First-principles data

* Bi4 Br1 Cl3 O4 (space group Amm2, No. 38): PBE+D3(BJ) lattice parameter a 3.914 angstrom, cell parameter along the b axis 7.827 angstrom, c-axis lattice parameter 15.07 angstrom, ρ_calc 7.812 g/cm3, mean NN distance 2.581 angstrom, shortest bond length from Cl to its first coordination sphere 3.047 angstrom